At the rev-vdW-DF2 with spin-orbit coupling level, an antiparallel MoSe2-on-WSe2 heterobilayer with AbA CbC stacking (stacking order: bottom → top, anions: uppercase, in-plane lattices: strained to match) (remark: not checked against measurements) shows a VBM at K relative to the vacuum level above of -5.123 eV, a fraction of the VBM state localized on layer 1 from the bottom of 99 %, a fraction of the VBM state localized on layer 2 from the bottom of 1 %, a conduction band minimum at 0.56 of the way along Γ–K relative to the top vacuum level of -4.079 eV, a layer 1 character of the conduction-band minimum (bottom layer = 1) of 36 % and a layer 2 character of the conduction-band minimum (bottom layer = 1) of 64 %.
At the LDA level, an α-In2Se3-type monolayer of Ga2Se3 (at -4% biaxial strain, relaxed from a polar start, fourfold metal below and sixfold above) (remark: not checked against measurements) shows a valence band edge referenced to the upper vacuum level of -5.751 eV and a conduction band edge with respect to the vacuum level above the slab of -4.967 eV.
According to LDA, a parallel bilayer of GaS on H-MoTe2 in AbA BccB stacking (stacking order: bottom → top, anions: uppercase, in-plane lattices: strained to match) (remark: not checked against measurements) has a valence band edge referenced to the upper vacuum level of -5.231 eV and a conduction band edge with respect to the vacuum level above the slab of -4.054 eV.
At the rev-vdW-DF2 level, a 4-layer stack of WSi2N4 in AbBcBbA BcCaCcB AbBcBbA BcCaCcB stacking (atomic planes listed from the bottom, A/B/C for anions and a/b/c for cations) (remark: not checked against measurements) shows a valence band edge referenced to the upper vacuum level of -5.181 eV and a conduction band edge with respect to the vacuum level above the slab of -3.276 eV.